1. CaO₂V in No. 166: PBEsol+DMFT (remark: not the ground state) long-time d-shell moment in the paramagnet (maximum over sites) 2.909 μB, highest instantaneous on-site magnetic moment of the d electrons 2.987 μB